DFT results

Task: estimate the r2SCAN result for tetragonal Mn3Rh (I4/mmm).
Answer: mean Bader charge (Mn) 0.41 e and mean Bader charge (Rh) -1.23 e